Calculated properties

Calculations on Mn4ZnO8 (C2/m) (+2.4% biaxial strain in the (001) plane) with CHGNet 0.3.0 (machine-learned potential) yield a V/N of 12.2 Å^3/atom.
Calculations on KEuHfWO6 (F-43m) (at 6 GPa) with TPSS yield a largest on-site spin moment of 6.414 μB.
Calculations on Al2PCl2Br (P2/m) (+1.5% shear strain between [001] and [010]) with LDA yield a strain energy of 0.209 meV per atom and a shear stress τ of 0.184 GPa.
Calculations on MgCrO2 (R-3m) with PBEsol (remark: not the ground state; without LO-TO splitting) yield a maximum zone-center phonon frequency (no LO-TO splitting) of 528 cm^-1.